First-principles data

Pb3ZnSTe3 (space group R3m), on the lattice of Hg3ZnSTe3 by hybrid DFT (HSE06) => calculated band-gap energy 0.00 eV
Cs2NaAgF6 (space group Fm-3m) by SevenNet-0 (machine-learned potential) => compression modulus 28 GPa
aluminium diboride (space group P6/mmm), uniaxial strain ∥ [1-100]: -2% by PET-OMat-S (machine-learned potential) => E_strained − E_unstrained 5.761 meV/atom, axial stress under uniaxial loading (tensile positive) -11.09 GPa
Cd3Au4Nb2 (space group P-3m1), keeping the Zr2Au4Cd3 lattice by DFT (PBEsol) => average DOS within approximately ±0.2 eV of the Fermi level 0.625 states/eV per atom, G_VRH 27.99 GPa, isotropic Young's modulus in the Voigt–Reuss–Hill (VRH) scheme 77.25 GPa, elastic stiffness constant C11 187.2 GPa, elastic stiffness constant C12 93.76 GPa, elastic stiffness constant C13 70.73 GPa
Pt3Co7Fe2 (space group Cm), -3% isotropic strain within the (001) plane by vdW-DF2 => average DOS within approximately ±0.4 eV of the Fermi level 1.008 states/eV per atom, spin polarization near the Fermi level -49.93 %, maximum site-projected spin moment 2.643 μB
rutile MgF2 (space group P42/mnm), -2% biaxial strain in the (001) plane by optB88-vdW (remark: doubtful: the differences between the cells may be largely numerical noise or rounding) => min. optical phonon freq. at Γ (imag. as negative) 61.06 cm⁻¹
HfZnO3 (space group R-3) by DFT (LDA) (remark: doubtful) => harmonic mean of the directional hole effective masses 1.593 mₑ
AlIr2Sc2 (space group Immm) by DFT (r2SCAN) => elastic-constant Debye temperature T_D 295.4 K